DFT results

YScO₂Te in Cmcm
functional: a search for surface states (r2SCAN)
calculated total extent of surface states into the band gap: 0.02 eV
calculated energy by which filled surface states extend into the bandgap: 0.02 eV
calculated extension of empty surface states into the gap from the conduction band edge: 0.00 eV

Ba₃Mg₆Bi₅Sb in P3m1, face: (0 0 1)
functional: a search for surface states (r2SCAN)
calculated total extent of surface states into the band gap: 0.00 eV
calculated energy by which filled surface states extend into the bandgap: 0.00 eV
calculated extension of empty surface states into the gap from the conduction band edge: 0.00 eV

Y2Te3 in C2/m
functional: a search for surface states (r2SCAN)
calculated total extent of surface states into the band gap: 0.00 eV
calculated energy by which filled surface states extend into the bandgap: 0.00 eV
calculated extension of empty surface states into the gap from the conduction band edge: 0.00 eV

chalcopyrite CuGaTe2 in I-42d
functional: a search for surface states (r2SCAN)
calculated total extent of surface states into the band gap: 0.00 eV
calculated energy by which filled surface states extend into the bandgap: 0.00 eV
calculated extension of empty surface states into the gap from the conduction band edge: 0.00 eV